First-principles data

[r2SCAN] amorphous InZnO_x (In/Zn = 1/3), Zn atom (bonded to 4 O; 2.46 Å from the defect) at interstitial H (charge -1; as H on metal; nearest metals Zn at 1.6 Å, Zn at 1.8 Å, Zn at 1.8 Å, Zn at 2.5 Å and Zn at 3.3 Å) (remark: such values missed their lab check; a learned potential made the glass; usually not the lowest form at this charge): ⁶⁷Zn NQCC (C_Q) = -12.1 MHz, asymmetry parameter η of the electric field gradient tensor = 0.66
[r2SCAN+rVV10] clean (110) surface of molybdenum, reaction Ru(EtCp)2 → C14H17Ru* + H* (by C-H scission; Ru(EtCp)2 = bis(ethylcyclopentadienyl)ruthenium) at a full inhibitor layer of 3-hexyne (bound by hexyne → C6H9* + ½ H2; 3.3 per nm²), 1.54 nm² surface unit cell (remark: an unconfirmed saddle; the inhibitors move aside, over an unknown barrier): reacting C···H separation at the transition state = 1.54 angstrom, reacting H···Mo separation at the transition state = 2.06 angstrom, reacting C···Mo separation at the transition state = 2.49 angstrom
[rev-vdW-DF2] the reaction (Cp)* → cyclo[CCHCHCHCH]* + H* on Al-terminated RuAl(100): carbon-hydrogen distance in the activated complex (bond being broken) = 1.29 angstrom, ν‡ (magnitude of the imaginary frequency, fixed slab) = 401 cm-1, net Bader charge on the adsorbate in the activated complex = -1.20 e, change in forward activation energy on including zero-point energy = -0.16 eV
[r2SCAN] Si2N2O (space group Cmc2_1, orthorhombic), (N_O + N_O) complex, charge +2, C1 but nearly Cs symmetry, local vibrational mode: the highest of 2, mainly a stretch of N-N (remark: its lab check passed, but had no case like this): harmonic vibrational frequency = 1393 cm-1, harmonic wavenumber ν̃ with both of the defect's nitrogen-14 atoms replaced by nitrogen-15 = 1347 cm-1
[transition-state theory on ωB97M-V//r2SCAN+rVV10 with a CCSD(T) cluster correction] Si(100)-(2×1), with one H on each dimer atom, etch step (*Si)2(*SiH)SiH + HF(g) + H2O(g) → (*Si)2(*SiH)SiF + H2(g) + H2O(g) (HF replacing H, with H2O as the proton's relay), 1.18 nm² cell (remark: r2SCAN+rVV10 missed its lab check on barriers): log10 of the rate coefficient in s⁻¹ for crossing the activation barrier from the adsorbed state, 25 °C = -11.6, log10 of the rate coefficient in s⁻¹ for crossing the activation barrier from the adsorbed state, 250 °C = -1.6, log10 of the rate coefficient in s⁻¹ for crossing the activation barrier from the adsorbed state, 600 °C = 3.7
[HSE06] H_i near the a-HfO2/a-InGaZnO4 interface, 1.9 Å into the amorphous InGaZnO4 from interface 1, bonded to 1 O at charge +1, bonded to 1 O at charge -1, Fermi level at the VBM of amorphous InGaZnO4, against H2 molecules (remark: one site in one model; the H stays a proton, with its electrons on the stack's own atoms; not checked against measurements): E_f (q = -1) = 3.48 eV
[ωB97M-V//ωB97X-D3(BJ)] gas-phase electron-impact dissociative ionization CF3NO + e⁻ → O⁺ + CF3N + 2e⁻, parent molecule: trifluoronitrosomethane: Eth (thermochemical, 0 K) = 18.83 eV
[ωB97X-D3(BJ)] ligand redistribution MoF6(g) + Al(CH3)3(g) → Mo(CH3)F5(g) + Al(CH3)2F(g): internuclear separation of the reacting Mo–F bond in the first reactant = 1.82 angstrom, Mayer's bond order for the reacting molybdenum-fluorine bond in the first-listed reactant = 0.97, q(Mo) (Hirshfeld, reactant 1) = 1.15 e, length of the reacting Al–C bond in the second reactant = 1.96 angstrom, MBO(Al–C) for the reacting bond in the second reactant = 1.05, q_Hirshfeld(Al) in reactant 2 = 0.59 e
[scalar-relativistic MP2] Ti–Ru pair (neutral atoms, isolated), lowest-energy electronic solution found, head-on encounter, energy as ECM (remark: not checked against measurements; less sure, as one determinant describes the pair poorly; far from CCSD(T), as second order isn't enough): closest-approach distance at 1 eV = 1.406 angstrom, closest-approach distance at 3 eV = 1.380 angstrom, closest-approach distance at 10 eV = 1.310 angstrom
[B2GP-PLYP-D3(BJ)//ωB97X-D3(BJ)] gas-phase dissociation Hhfac → hfac + H, parent molecule: hexafluoroacetylacetone (enol), hfac: the neutral radical of the hexafluoroacetylacetonato ligand (remark: not checked against measurements): dissociation energy at 0 K = 4.25 eV
[HSE06 on r2SCAN geometries] amorphous InZnO_x (In/Zn = 1/1), In atom (neighbours O at 2.11, 2.12, 2.17, 2.19 and 2.30 Å; nearest metal In at 3.17 Å; 7.27 Å from the defect) at an O vacancy holding one H (charge 0; as H on metal; the missing O was bonded to 2 In and 2 Zn; nearest metals In at 2.0 Å, Zn at 2.1 Å, In at 2.2 Å, Zn at 2.3 Å and Zn at 3.0 Å) (remark: not checked against measurements; a learned potential made the glass; it may ionize in a larger cell; this method's Ga and In couplings were 30 to 70% too small in two measured radicals; the isotropic part lacks core polarization; this form is never the stable one in HSE06): ¹¹⁵In isotropic hyperfine coupling constant = 113 MHz, smallest-magnitude principal value of the ¹¹⁵In hyperfine tensor = 110 MHz, ¹¹⁵In hyperfine interaction along the principal axis of second-strongest coupling = 110 MHz, largest-magnitude eigenvalue of the In-115 hyperfine matrix = 119 MHz
[LAK ΔSCF on r2SCAN geometries] amorphous In-Ga-Zn oxide (In:Ga:Zn = 1:3:2), Ga atom (neighbours O at 1.79, 1.81, 1.87 and 2.11 Å; nearest metal Ga at 3.13 Å; 3.92 Å from the defect) at an O vacancy (charge +2; the missing O was bonded to 3 Ga; nearest metals Ga at 1.9 Å, Ga at 1.9 Å, Ga at 2.4 Å, Zn at 2.7 Å and Zn at 3.1 Å) (remark: not checked against measurements; a learned potential made the glass; without the cell's charged background, about 0.2 eV higher per unit of positive charge): Ga 2p binding energy relative to the average for gallium in the defect-free film = 0.71 eV
[r2SCAN+rVV10] a free-standing (011) film of 8 cation layers cut from monoclinic (P21/c) ZrO2, with 1 HCl taken up on each face per 38 Å² cell (remark: not checked against measurements): expansion (+) or contraction (−) of the 1–2 cation layer spacing relative to bulk (numbering starts at the outermost layer, both faces averaged) = -8.1 %, expansion (+) or contraction (−) of the 2–3 cation layer spacing relative to bulk (numbering starts at the outermost layer, both faces averaged) = 2.7 %, expansion (+) or contraction (−) of the 3–4 cation layer spacing relative to bulk (numbering starts at the outermost layer, both faces averaged) = -0.9 %, expansion (+) or contraction (−) of the 4–5 cation layer spacing relative to bulk (numbering starts at the outermost layer, both faces averaged) = 0.9 %
[HSE06 on r2SCAN+rVV10 geometries] rock-salt SrO, stress-free, space group Fm-3m (remark: not checked against measurements): calculated energy gap = 4.81 eV
[r2SCAN+rVV10] metal-ferroelectric-metal stack of (001)-oriented P4mm KNbO3 and Rh(001) electrodes at zero bias, 17 cation planes thick, ending in NbO2, fcc Rh strained to fit the film, abrupt single-domain model, planes counted from the interface that the polarization points away from (remark: not checked against measurements): local density of states at the Fermi energy in cation plane 1 = 0.17 per eV per cation, local density of states at the Fermi energy in cation plane 2 = 0.0048 per eV per cation, local density of states at the Fermi energy in cation plane 3 = 0.019 per eV per cation, local density of states at the Fermi energy in cation plane 4 = 0.00029 per eV per cation, local density of states at the Fermi energy in cation plane 5 = 0.0034 per eV per cation, local density of states at the Fermi energy in cation plane 6 = 8.1e-05 per eV per cation
[rev-vdW-DF2 on r2SCAN+rVV10 geometries] amorphous SiO2 of ordinary density, built by bond switching, one triplet O2 molecule (remark: the same calculation in r2SCAN+rVV10 missed its lab check on average over such films; the glass is a bond-switching model; the search can miss sites where the gas takes an electron or reacts; in some cells a structure isn't fully relaxed): migration barrier from the lowest-energy site to the highest saddle point on the most favorable path through the glass, median across 5 simulation cells = 0.78 eV